Simulation summary

| formula | space group | case | functional | remark | result |
|---|---|---|---|---|---|
| c-silicon | - | S–C complex (S_Si–Cᵢ), charge +1, spin 1/2, about Cs symmetry, nucleus: Si with 1 C at 1.89 Å and 3 Si at 2.34 to 2.43 Å, 1.89 Å from the atom with the most spin | DD-PBE0 on HSE06 geometries | - | net spin on the atom (in its Voronoi cell) 0.017 electrons |
| an isolated pair of neutral Na and In atoms | - | lowest electronic state found, relative to the separate atoms | scalar-relativistic LDA | not checked against measurements | interaction energy (0.5 Å apart) 1043.2 eV; interaction energy (0.6 Å apart) 590.9 eV; interaction energy (0.7 Å apart) 358.0 eV; interaction energy (0.8 Å apart) 229.0 eV; interaction energy (0.9 Å apart) 149.0 eV; interaction energy (1 Å apart) 94.38 eV |
| clean Ru(0001) surface | - | reaction [C5H7O2]* + HfCp2Cl2 → Cl* + [C5H7O2]Hf(C5H5)2Cl* (HfCp2Cl2 = dichlorobis(cyclopentadienyl)hafnium) at a full inhibitor layer of acetylacetone (enol) (bound by Hacac → C5H7O2* + ½ H2; 2.5 per nm²), cell footprint 1.57 nm², gas pressure set to 10 Pa | transition-state theory on r²SCAN+rVV10 | not checked against measurements; an unconfirmed saddle; with estimated vibrations | Arrhenius activation energy of the reaction from the adsorbed state (250 °C) 0.87 eV; log10 of the prefactor of the reaction from the adsorbed state in s⁻¹ (250 °C) 11.6; log10 of the rate constant of the reaction from the adsorbed state in s⁻¹ (250 °C) 3.2; log10 of the reverse rate constant in s⁻¹ (250 °C) -0.7; log10 of the forward rate per site in s⁻¹, ignoring the reverse reaction (250 °C) -2.2 |
| α-quartz silica | P3₂21, No. 154 | Re-on-Si substitution, M_tot = 4 μ_B at q = -1, M_tot = 3 μ_B at q = -2, metastable state at q = -1 | DFT (r2SCAN) | a lower electronic state was found; one vibration describes it poorly; such values missed their lab check | Huang Rhys factor (charge -1, from the geometry of charge -2) 71; effective phonon energy (charge -1, along the -1/-2 configuration coordinate) 36 meV; effective phonon energy (charge -2, along the -1/-2 configuration coordinate) 41 meV; emission width at 0 K (hole capture at charge -2) 0.51 eV |
| amorphous InGaZnO4 of low density (4.75 g/cm³) | - | Zn atom (bonded to 4 O; 3.85 Å from the defect) at an O vacancy holding one H (charge -1; as H on metal; the missing O was bonded to 2 In and 1 Ga; nearest metals Ga at 1.6 Å, In at 2.3 Å, Ga at 3.3 Å, In at 3.6 Å and In at 3.7 Å) | DFT (r2SCAN) | such values missed their lab check; a learned potential made the glass; metals trap two of the electrons, and in HSE06 such forms are almost never as stable as charge +1 | quadrupole coupling C_Q of ⁶⁷Zn -15.9 MHz; field-gradient asymmetry η 0.02 |
| hydroxylated In₂O₃ (bixbyite) (111), 3.4 bridging OH/nm^2 | - | reaction O-H* + SiH(NMe2)3 → O-SiH(NMe2)2* + HNMe2 (first ligand exchange), surface supercell of 1.78 nm² | rev-vdW-DF2//r²SCAN+rVV10 | r2SCAN+rVV10 missed its lab check on barriers | activation barrier (from the adsorbed state) 0.61 eV; transition-state energy (relative to the separated reactants) -0.25 eV; reverse barrier (from the adsorbed products) 1.38 eV; overall barrier (largest rise from any state to a later one, desorption included) 0.61 eV |
| bilayer of MoSSe (S-Mo-Se from the bottom) sliding from AbA BaB to AbA CbC stacking | - | stacking listed bottom to top, anions in uppercase | DFT (LDA) | not checked against measurements | lattice constant (fixed at the lone layer's) 3.182 Å; change in the electrostatic potential step (vacuum above minus below) -22.3 mV; switchable 2D polarization (half the magnitude of the change in the vertical dipole per area) 0.099 pC/m; sliding barrier (out of AbA BaB stacking) 33.67 meV per unit cell; sliding barrier per area (out of AbA BaB stacking) 3.841 meV/Å²; sliding barrier (out of AbA CbC stacking) 3.67 meV per unit cell |
| outward diffusion of N at the Ta(110) surface | - | 1.6 N atoms/nm², from its most stable site up to 2.15 Å deep to that on the surface | BEEF-vdW + harmonic transition-state theory on rescaled rev-vdW-DF2 geometries and vibrations | - | log10 of the rate constant in s⁻¹ (200 °C) 5.6; log10 of the rate constant in s⁻¹ (300 °C) 6.9; log10 of the rate constant in s⁻¹ (400 °C) 7.9 |